Calculated properties

formula  case  method  remark  result
zircon-type HfO<sub>4</sub>Si  phosphorus–titanium complex (P<sub>Si</sub>–Ti<sub>Hf</sub>), charge 0, spin 1/2, about C2v symmetry, nucleus: O with 1 Si at 1.63 Å, 1 Ti at 2.10 Å and 1 Hf at 2.25 Å, 2.1 Å from the atom with the most spin, mean of 2 alike  HSE06  -  ¹⁷O A-tensor eigenvalue of smallest magnitude 4.51 MHz; ¹⁷O HFC principal value A<sub>ii</sub> (second largest in magnitude) 4.91 MHz; ¹⁷O A-tensor eigenvalue of largest magnitude 5.17 MHz; core-polarisation term of the isotropic ¹⁷O HFCC -0.73 MHz
amorphous Si<sub>3</sub>N<sub>4</sub> functionalized with NH<sub>2</sub> (4.3/nm²) and NH (4.3/nm²)  etch step (*N)3Si(NH2) + HF(g) + NH3(g) → (*N)2SiF(NH2) + *NH + NH3(g) (HF breaking the Si-N back bond, with NH3 as the proton's relay), Si site with initial Si-N bond lengths of 1.73, 1.73, 1.79 and 1.79 Å, cleavage of the 1.79 Å bond, 1.16 nm² surface cell  rev-vdW-DF2//r2SCAN+rVV10  not checked against measurements; one patch of a glass that a learned potential made; one site of one small amorphous model; the product has a lower form; the surface is metastable, as it has a lower form  energy of reaction for the most favourable site examined, with reactants and products at infinite separation -1.90 eV
monoclinic HfO<sub>2</sub>  copper on the hafnium site, -2 charge state, 1 unpaired spin, Cu displaced from the lattice site, 1×10²⁰ defects per cm³, at 300 K, within the relaxation time approximation, without phonon-carrier scattering  HSE06 (partly with r2SCAN force constants) + T-matrix and Boltzmann transport  the same calculation in r2SCAN missed its lab check on dopants that give free carriers; the defect's scattering is probably a little low; leaves out scattering by the defect's spin or reorientation; the host's anharmonic force constants fit less well than usual  frequency up to which the spectral thermal conductivity integrates to 50% of κ<sub>lat</sub> 2.1 THz; phonon mean free path (MFP) at which cumulative κ reaches 50% of the total 35 nm
alpha-cristobalite SiO<sub>2</sub> (101) surface carrying 4.9 × 10¹⁴ single silanols/cm²  band of the rock of CH3 bonded to Si (mixed with the antisymmetric Si-C stretch of CH3 bonded to Si; the 3rd highest in wavenumber of 3 such; one mode per cell) at the reacting site before the step O-SiMe3* + WF6 → O-WF5* + SiMe3F (earlier: SiMe3(NMe2) binds at O-H and loses NMe2 as HNMe2), simulation cell of 1.6 nm²  r2SCAN+rVV10  not checked against measurements  IR intensity per cell with the field normal to the surface 0.2 km/mol
h-BN  beryllium–beryllium complex (Be<sub>B</sub>–Be<sub>B</sub>), at the measured lattice, charge +1, spin 3/2, about C1 symmetry, nucleus: N with 2 B at 1.42 to 1.44 Å and 1 Be at 1.57 Å, 2.75 Å from the atom with the most spin  HSE06  -  isotropic ¹⁴N hfcc 3.56 MHz; nitrogen-14 anisotropic hyperfine parameter (A∥ − a)/2 5.67 MHz; ¹⁴N NQCC 3.60 MHz; asymmetry of the EFG tensor 0.75; spin density integrated over the atom's Voronoi cell 0.344 electrons; integrated s spin density inside the atomic PAW sphere 0.008 electrons
the reaction Si2H6* → SiH3SiH2* + H* on Ni-terminated δ-Ni2Si(100) (axes b < a < c) precovered with 5.7 CO per nm²  1.05 nm² cell  harmonic transition-state theory on rev-vdW-DF2  this method missed its lab check on clean surfaces' barriers  decadic logarithm of the reactive sticking coefficient at 300 °C in the absence of blocking by the layer 0.0
otherwise adsorbate-free InP(110) surface  reaction C2H5* + H* → C2H6(g) (recombinative desorption) at two bonded surface atoms (In-C2H5 and P-H), surface supercell of 1.47 nm²  transition-state theory on r2SCAN+rVV10  this method missed its lab check on barriers; a higher saddle may lie on the way  log10(k/s⁻¹) at 400 °C 0.9; log10(k/s⁻¹) at 550 °C 3.1; log10(k/s⁻¹) at 700 °C 4.6
SiH3SiH2 adsorbed on Ni/Si-terminated NiSi(010) (axes b < a < c)  -  rev-vdW-DF2  -  adsorbate net charge from Bader charge analysis -0.25 e; work function shift on adsorption at 1 adsorbate per 1.16 nm² -0.26 eV